First-principles data

HSE06 run on PtTi3Si4 (Pm), neutral Pt vacancy, vs. pure elements, 32 atoms/cell (remark: doubtful: it includes the strain energy of another functional's geometry) finished: energy of formation = 1.79 eV
PBEsol run on Ni5FeMn4 (C2/m), neutral Ni vacancy (site 3 of 3), vs. pure elements, 30 atoms/cell finished: energy of formation = 1.26 eV
r2SCAN run on Al6As5Sb (C222), neutral As-on-Al antisite (next to 3 As and 1 Sb), vs. pure elements, 24 atoms/cell finished: energy of formation = 2.37 eV
MACE-MPA-0 (machine-learned potential) run on Fe3ZrGe2 (P6_3/mmc), neutral native Fe interstitial, vs. pure elements, 36 atoms/cell finished: energy of formation = 0.49 eV
optB88-vdW run on ZnMg2Sb2 (P3m1), neutral Zn vacancy, vs. pure elements, 45 atoms/cell (remark: doubtful: it includes the strain energy of another functional's geometry) finished: energy of formation = 0.50 eV
PBEsol run on In3Y10Te3 (P-62m), neutral Te vacancy, vs. pure elements, 32 atoms/cell finished: energy of formation = 4.26 eV
optPBE-vdW run on Nb3TaZr4N8 (Amm2), neutral Nb vacancy (site 1 of 3), vs. pure elements, 32 atoms/cell (remark: doubtful: it includes the strain energy of another functional's geometry) finished: energy of formation = 1.76 eV
PET-MAD-S 1.6 (machine-learned potential) run on CuIrCa2N (P4/mmm), neutral Cu vacancy, vs. pure elements, 30 atoms/cell finished: energy of formation = -0.31 eV